Simulation summary

DFT (r2SCAN) gives neutral nickel on the silicon site (NiSi) in Mg₂Ni₃Si Laves phase (24-atom cell, from the pure elements) an energy of formation of 1.93 eV.
DFT (r2SCAN) predicts that neutral arsenic on the phosphorus site (AsP) (site 3 of 3) in orthorhombic Al3 As4 Ga4 P3 (space group Imm2, No. 44) (28-atom cell) has an avg. 1NN radial relaxation around the defect (+ outward, − inward) of 0.058 Å and a maximum atomic displacement in the host lattice of 0.063 Å.
rev-vdW-DF2 gives tellurium replacing magnesium (TeMg) in zinc-blende magnesium selenide (1 in 27) a computed width of the largest electronic gap close to EF of 1.176 eV and a computed ε(lowest unoccupied) − ε(highest occupied) of 1.176 eV. Experimentally, undoped MgSe (zinc blende, F-43m) has a band gap of 4.05 eV (300 K).
DFT (r2SCAN) predicts that monoclinic Nb1 Ni2 Si4 Ta3 (space group Cm, No. 8) has a crystallographic density Dx of 10.28 g cm⁻³, a mean nearest-neighbour (NN) spacing of 2.408 Å, a unit-cell parameter a of 8.498 Å, a b lattice parameter of 5.021 Å, a c of 7.243 Å and a ∠(a, c) of the conventional cell of 115.2 deg.
DFT-PBEsol gives the (112̄0) hexagonal K1 Sb1 Zn1 surface (space group P6̄m2, No. 187) (11.2 Å film) an EA of 3.03 eV.
PET-OMat-S (machine-learned potential) predicts that a neutral Ge-on-Au antisite (next to 11 Au and 1 Ge) in Au8Ge (space group I4/mmm) (27-atom cell, Ge-rich) has an energy of formation of 0.17 eV.
SCAN+rVV10 gives tin replacing bismuth (SnBi) in monoclinic Bi1 I1 O3 Te1 (space group P2₁/c, No. 14) (1 in 4) a total magnetization of the cell of 0.999 μB and a maximum atom-resolved spin moment of 0.332 μB.
hybrid DFT (HSE06) predicts that the (100) monoclinic Cr3 O8 Zn2 surface (space group C2/m, No. 12) (4.7 Å film) (remark: doubtful) has an EA of 4.81 eV.
hybrid DFT (HSE06) predicts that Ba3SrSe3Te (space group Immm) has a bulk modulus B of 37 GPa.
hybrid DFT (HSE06) gives the (110) surface of HfMnIrRh (space group F-43m) (8.9 Å film) a workfunction of 4.28 eV.
hybrid DFT (HSE06) gives a neutral molybdenum vacancy defect (VMo) (next to 12 Al) in trigonal Al9 Cu1 Mo2 (space group P312, No. 149) (36-atom cell) a N(E) within ~0.4 eV of EF of 0.352 states/eV per atom.
DFT (LDA) predicts that the (100) tetragonal Br5 Cl1 Cs2 Ti1 surface (space group I4mm, No. 107) (3.7 Å film) has an EA of 4.72 eV.